monoclinic HfO<sub>2</sub> in P2<sub>1</sub>/c, palladium on the hafnium site, charge -3, spin 1/2, about C1 symmetry, nucleus: O with 3 Hf at 2.05 to 2.17 Å and 1 Pd at 2.12 Å, 2.12 Å from the atom with the most spin
functional: HSE06
isotropic ¹⁷O HFCC: -34.4 MHz
anisotropic ¹⁷O hyperfine coupling constant b (A∥ = a + 2b): -5.89 MHz
quadrupolar coupling constant χ of oxygen-17: -0.87 MHz
nuclear quadrupole coupling asymmetry η: 0.37
∫(ρ↑ − ρ↓) dV over the atom's Voronoi cell: 0.035 electrons
s contribution to the site's PAW-sphere spin magnetisation: 0.004 electrons